Simulation summary

Crystal; Case; Functional; Remark; Result
(2×1)-reconstructed Si0.5Ge0.5(100) surface with each dimer atom terminated by one hydrogen atom; etch step (*Ge)(*GeH)(*Si)SiF + HF(g) + H2O(g) → (*Ge)(*GeH)SiF2 + *SiH + H2O(g) (HF breaking the Si-Si back bond, with H2O as the proton's relay), at the Si that starts bonded to F at 1.61, Si at 2.36, Ge at 2.40 and Ge at 2.46 Å, whose 2.36 Å bond breaks, 1.22 nm² cell; RPBE//r²SCAN+rVV10; "r2SCAN+rVV10 missed its lab check on barriers; one random arrangement of the alloy"; "energy barrier from the adsorbed reactants to the transition state 1.51 eV; TS energy relative to isolated reactants 1.18 eV; transition-state energy relative to the adsorbed products 1.56 eV"
non-crystalline SiO2 with 4.1 surface OH groups per square nanometer; reaction OH* + OctSH → C8H17S* + H2O (OctSH = 1-octanethiol), 2.90 nm² cell; r²SCAN+rVV10; "this method missed its lab check on barriers; one patch of a glass that a learned potential made; the slab has a lower form"; "E_a from the adsorbed state 1.75 eV; E_TS relative to the separated reactants 0.71 eV"